Simulation summary

When HfZr2C3 (space group P3m1, no. 156) (+0.8% biaxial strain in the (0001) plane) is calculated with HSE06 hybrid DFT, the computed E_g is 0.90 eV. We ran HSE06 hybrid DFT on Sr2LaNbO6 (space group C2/m) (on the lattice of Ba2LaNbO6) and found that its computed E_g is 4.57 eV. We ran MACE-MPA-0 (machine-learned potential) on Mg2BN2I (space group C2/c, no. 15) and found that its lowest Γ-point phonon frequency excluding acoustic modes (imaginary reported as negative) is 49.78 1/cm. We ran HSE06 hybrid DFT on SrNbNO2 (space group I4cm) (+1% uniaxial strain along [110], other dimensions held) and found that its lowest Γ-point phonon frequency excluding acoustic modes (imaginary reported as negative) is 37.94 1/cm. When MnRuP4 (space group P2/m, no. 10) is calculated with DFT (PBEsol), the volumetric mass density is 5.686 g cm⁻³, the avg. NN distance r_NN is 2.270 Å, the unit cell dimension a is 5.066 Å, the cell length b is 2.784 Å, the unit cell dimension c is 5.796 Å and the cell angle beta (conventional cell) is 90.47 deg. We ran r2SCAN+SOC on LuCuGa (space group P63/mmc, no. 194) and found that its average DOS within approximately ±0.2 eV of the Fermi level is 0.449 states/eV per atom. We ran DFT (PBEsol) on TaAgZn2 (space group P4mm) and found that its formation energy is 0.03 eV per atom. We ran r2SCAN meta-GGA on Cs2SrMnI5Br (space group I4mm, no. 107) and found that its direction-averaged hole mass m_h (harmonic mean) is 0.845 m₀, its largest normal-mode wavenumber at the simulation cell's Brillouin-zone center is 160.2 1/cm and its maximum spin magnetic moment on a single atom is 4.582 μ_B. We ran TASK on Sr2HgO2Cl2 (space group C2/m, no. 12) (-1% biaxial strain in the (001) plane) and found that its computed direct band gap is 5.336 eV. We ran HSE06+BSE on TlSbF6 (space group C2/m, no. 12) (+1% biaxial strain in the (001) plane) and found that its binding energy E_bind of the lowest momentum-direct exciton is 2.446 eV, its energy of the lowest optically active exciton is 3.546 eV and its index of refraction at 589 nm (excitons included) is 1.717. We ran DFT-LDA on rhombohedral As2Te3 (+1.6% biaxial strain in the (0001) plane) and found that its elastic strain energy is 3.601 meV per atom and its ⟨σ_∥⟩ (tension positive) is 1.357 GPa. We ran MS2 on YRuGa5 (space group P4/mmm, no. 123) and found that its average DOS within approximately ±0.2 eV of the Fermi level is 0.324 states/eV per atom.